- TaNb2HfN4 in Pmm2: HSE cell volume per atom 10.9 Å³ per atom
- MgHgZn$_3$Te$_5$ in R3m: r²SCAN cell volume per atom 30.9 Å³ per atom
- In$_2$AlGaSe$_4$ in Cm: r²SCAN cell volume per atom 27.6 Å³ per atom
- LaHfSbO$_6$ in P312: SevenNet-0+D3(BJ) (machine-learned potential) cell volume per atom 14.4 Å³ per atom
- K2PbSnBi2 in P3m1: PET-MAD-S 1.6 (machine-learned potential) cell volume per atom 39.2 Å³ per atom
- Zr$_4$TeS$_3$ in Pmm2: HSE cell volume per atom 19.0 Å³ per atom
- NbMoCN in R3m, 2.5 GPa: LDA cell volume per atom 10.4 Å³ per atom
- Zr$_6$PtIn in Pm-3: SCAN+rVV10 cell volume per atom 20.8 Å³ per atom
- In$_4$P$_3$As in P3m1: LDA cell volume per atom 25.2 Å³ per atom
- Sn$_2$Mn$_2$S$_3$Te in Pm: LDA cell volume per atom 22.7 Å³ per atom
- MnSi$_2$ in P6$_4$22: HSE (remark: doubtful: the run may have ended in a false, metastable or unconverged electronic or spin state) cell volume per atom 11.4 Å³ per atom
- HfSn2 in Cmcm: HSE cell volume per atom 22.6 Å³ per atom